Calculated properties

HSE06 gives the C_O-F_O associate in bixbyite In2O3 [#206] (0 charge state, S = 1/2, symmetry close to C1) (remark: this charge is never the stable one) a total carbon spin population of 0.69 electrons, a total fluorine spin population of 0.01 electrons, a total indium spin population of 0.09 electrons and a total oxygen spin population of 0.22 electrons.

r2SCAN on HSE06 geometries gives Re on Si's site in 4H-SiC [P63mc] (4H polytype, charge +2, spin 1/2, on the quasi-cubic site of Si, about C1 symmetry) a total carbon spin population of 0.13 electrons, a total rhenium spin population of 0.68 electrons and a total silicon spin population of 0.19 electrons.

PBEsol on HSE06 geometries gives C_i in Ge (measured host lattice constants, roughly C2v-symmetric defect with q = +1 and spin quantum number 1/2) a total carbon spin population of 0.51 electrons and a total germanium spin population of 0.49 electrons.

PBEsol on HSE06 geometries gives C on Si's site next to Hf on Si's site in beta-Si3N4 [P63/m] (charge +1, spin 1/2, about C1 symmetry) a total carbon spin population of 0.00 electrons, a total hafnium spin population of 0.00 electrons, a total nitrogen spin population of 0.97 electrons and a total silicon spin population of 0.03 electrons.

r2SCAN on HSE06 geometries predicts that the C_O-Mg_Hf associate in m-HfO2 (+1 charge state, spin-1/2, at the O site with 3 Hf neighbors at an average distance of 2.08 Å, near-C1 symmetry) has a total carbon spin population of 0.59 electrons, a total hafnium spin population of 0.07 electrons, a total magnesium spin population of 0.05 electrons and a total oxygen spin population of 0.29 electrons.

HSE06 predicts that Ge on C's site next to O on C's site in C [Fd-3m] (charge -1, spin 1/2, about C1 symmetry) has a total carbon spin population of 0.90 electrons, a total germanium spin population of 0.00 electrons and a total oxygen spin population of 0.10 electrons.

r2SCAN on HSE06 geometries gives C on O's site next to Ga on Zr's site in monoclinic ZrO2 [P21/c] (charge 0, spin 1/2, on the O site with 3 Zr at a mean 2.09 Å, about C1 symmetry) (remark: this charge is never the stable one) a total carbon spin population of 0.72 electrons, a total gallium spin population of 0.00 electrons, a total oxygen spin population of 0.22 electrons and a total zirconium spin population of 0.06 electrons.

HSE06 predicts that the C_O-Mg_Hf associate in HfZrO4 [#7] (polar o-phase, (001) planes stacked Hf/Zr/Hf/Zr, q = +1, spin state S = 1/2, O site with a first shell of 2 Hf + 1 Zr at d_avg = 2.11 Å, local symmetry ~C1) (remark: this charge is never the stable one) has a total carbon spin population of 0.57 electrons, a total hafnium spin population of 0.06 electrons, a total magnesium spin population of 0.02 electrons, a total oxygen spin population of 0.29 electrons and a total zirconium spin population of 0.06 electrons.